Calculated properties

Sc₂LaNO₂ (P3̄m1, trigonal) was studied in DFT (PBEsol), where its average DOS within approximately ±0.2 eV of the Fermi level equals 0.227 states/eV per atom, its G_VRH equals 126.8 GPa, its polycrystalline Young's modulus (Hill) equals 307.1 GPa, its elastic tensor component C11 equals 348.1 GPa, its elastic tensor component C12 equals 78.31 GPa and its elastic tensor component C13 equals 105.2 GPa.
Within DFT (r2SCAN), a neutral Cu vacancy in Ba2Cu2CoO2S2 (I4/mmm) (36-atom cell) is found to have an average DOS within approximately ±0.4 eV of the Fermi level of 0.259 states/eV per atom, a total spin moment m_s of the cell of 11.47 μ_B and a highest spin magnetic moment among all atomic sites of 2.460 μ_B.
Experimentally, undoped BiO2 (monoclinic, C2/c) has an optical gap of 2.0 eV (powder, UV-Vis diffuse reflectance). Ru on the Bi site (6-fold site) in BiO₂ (bismuth oxide) (P1̄, triclinic) (1-in-12 replacement) was studied in DFT (PBEsol) (remark: doubtful), where its calculated widest gap in the density of states around E_F equals 0.332 eV.
Within SG4, the (11-20) surface of SrIrCoO6 (P312) (5.1 Å film) is found to have an electron affinity (EA) of 5.55 eV.
Ti on the Sc site in ScZrCoGe₂ (scandium zirconium cobalt germanide) (C2/m, monoclinic) (x_Ti = 16.7%) was studied in HISS, where its average DOS within approximately ±0.4 eV of the Fermi level equals 0.312 states/eV per atom.
Ti3Fe8Al (P3m1) was studied in PBEsol+DMFT, where its maximum dynamically screened moment of a d shell in the paramagnetic state equals 0.910 μ_B and its largest instantaneous d-electron local moment equals 2.002 μ_B.
the Zn₃Be₂SSe₄(0 1 0) surface (Cm, monoclinic) (t_film = 3.8 Å) was studied in HISS, where its calculated electronic band gap equals 4.42 eV.
Within DFT (r2SCAN), a neutral Al vacancy in Sr2Au2Al (C2/m) (30-atom cell, from the pure elements) is found to have a defect formation enthalpy ΔH_f of 0.90 eV.
In₂BiO₂ (indium bismuth oxide) (Fmmm, orthorhombic) was studied in hybrid DFT (HSE06), where its average volume per atom equals 19.0 Å^3/atom.
A freestanding sheet of ScSbSeTe₂ (C2/m, monoclinic) (number of layers: 2) was studied in r2SCAN+D3(BJ), where its electron band mass equals 0.43 m0.
A neutral La-site vacancy in LaCo₂B₂ (lanthanum cobalt boride) (I4/mmm, tetragonal) (25-site supercell) was studied in DFT (r2SCAN), where its average DOS within approximately ±0.4 eV of the Fermi level equals 0.389 states/eV per atom.
A (001) film of Fe3Pt2 (about 9 Å thick ({100} on the underlying cubic axes), with Mn for the outermost Fe) was studied in DFT (PBEsol), where its E_vac − E_F equals 4.20 eV.
In the lab, MnSe (NaCl type, Fm-3m) shows a band gap of 2.5 eV. Within PBEsol0, MnSe (manganese selenide) (I4̄m2, tetragonal) is found to have a calculated widest gap in the density of states around E_F of 3.709 eV, a calculated occupied-unoccupied gap of 3.709 eV and a highest spin magnetic moment among all atomic sites of 4.392 μ_B.
Within r2SCAN+rVV10, Ni substituting for Fe (site 3 of 4) in Fe4Co (P-3m1) (12.5% Ni) is found to have an average DOS within approximately ±0.4 eV of the Fermi level of 0.982 states/eV per atom, a near-E_F spin polarization of -73.38 %, a total spin moment m_s of the cell of 23.86 μ_B and a highest spin magnetic moment among all atomic sites of 2.828 μ_B.
Within DFT (r2SCAN), the intermetallic Ni₃Sn(0001) surface (P6₃/mmc, hexagonal) (t_film = 4.2 Å) is found to have an average nearest-neighbour interatomic distance of 2.473 Å, a slab thickness between the outermost nuclei of 2.596 Å and a minimum nearest-neighbour distance of 2.414 Å.
Within DFT (r2SCAN), Ag on the Zn site in orthorhombic ZnGeN₂ (1-in-8 replacement) is found to have a total spin moment m_s of the cell of 1 μ_B and a highest spin magnetic moment among all atomic sites of 0.257 μ_B.
Within DFT (r2SCAN), N on the O site in Ca₆In₂O (calcium indium oxide) (Fm3̄m, cubic) (1-in-4 replacement) is found to have an energy of substitution of 3.31 eV.
A neutral O-site vacancy (4-fold site) in Sr₂HfPtO₆ (strontium hafnium platinum oxide) (C2/m, monoclinic) (vs. pure elements, 30 atoms/cell) was studied in MACE-MPA-0 (machine-learned potential), where its defect formation enthalpy ΔH_f equals 3.62 eV.
TaAuAl (P4/nmm) was studied in DFT (r2SCAN), where its average DOS within approximately ±0.2 eV of the Fermi level equals 0.440 states/eV per atom.
Within DFT (r2SCAN), Y on the Sn site in chalcopyrite SnZnSb₂ (x_Y = 12.5%) is found to have a lattice parameter along the a axis of 6.310 Å, a c-axis lattice parameter of 12.82 Å, an average bond length at the dopant site (4 nearest neighbors) of 2.969 Å and a change in cell volume per atom of 1.102 %.
the intermetallic CoCu₂Al(0 1 0) surface (C2/m, monoclinic) (t_film = 6.7 Å) was studied in DFT (r2SCAN), where its average nearest-neighbour interatomic distance equals 2.431 Å, its slab thickness between the outermost nuclei equals 5.544 Å and its minimum nearest-neighbour distance equals 2.390 Å.
Pt₂Rb₈AsP₃ (Cm, monoclinic) was studied in MACE-MPA-0 (machine-learned potential), where its bulk modulus B_0 equals 15 GPa.
The (100) surface of Cs2NbSeCl5 (I4mm) (14.6 Å film) was studied in MS2, where its electron affinity (EA) equals 4.49 eV.
Within rev-vdW-DF2, Mg₂SbAsSe₆ (R3, rhombohedral) is found to have an energy at which optical absorption first reaches 10 per micrometre of 1.344 eV, a spectral reflectance at 589 nm of 33.71 %, a refractive index at 589 nm of 2.967, an imaginary refractive index (589 nm) of 1.472, a refractive index at 193 nm of 1.942 and an imaginary refractive index (193 nm) of 1.914.
A neutral Ca vacancy in CaZn4Ge3 (P4/mmm) (32-atom cell) was studied in DFT (r2SCAN), where its average outward breathing displacement of the defect's nearest neighbours equals -0.042 Å and its largest atomic shift in the host crystal equals 0.083 Å.
Within DFT (r2SCAN), BaSr3Au4Sn2 (C2) is found to have an average DOS within approximately ±0.4 eV of the Fermi level of 0.311 states/eV per atom and a formation energy referenced to the Immm phases of Ba₂Au₂Sn and Sr₂Au₂Sn of 6.733 meV/atom.
Within hybrid DFT (HSE06), Sr5Ca (P-62m) is found to have a calculated electronic band gap of 0.00 eV.
Within DFT (r2SCAN), LiAuH₂ (lithium gold hydride) (R3̄m, rhombohedral) is found to have a formation energy per atom of -0.28 eV per atom.
Within DFT (PBEsol), a neutral Ga antisite on the Fe site in intermetallic UFeGa₅ (P4/mmm, tetragonal) (vs. pure elements, 28 atoms/cell) (remark: doubtful: the run may have ended in a false, metastable or unconverged electronic or spin state) is found to have a defect formation enthalpy ΔH_f of 0.83 eV.
The (0 0 1) face of GaO (gallium oxide) (P4₁2₁2, tetragonal) (t_film = 6.7 Å) was studied in WC (remark: doubtful: it includes the strain energy of another functional's geometry), where its surface formation energy equals 1.47 J/m^2.
The (1 0 0) face of ScCoNiGe₂ (scandium cobalt nickel germanide) (I4̄m2, tetragonal) (t_film = 3.8 Å) was studied in DFT (PBEsol), where its average nearest-neighbour interatomic distance equals 2.280 Å, its slab thickness between the outermost nuclei equals 3.470 Å and its minimum nearest-neighbour distance equals 2.251 Å.
Within vdW-DF3-opt2, the intermetallic Ta₂Nb₅(0001) surface (R3̄m, rhombohedral) (t_film = 6.6 Å) is found to have a surface formation energy of 2.95 J/m^2.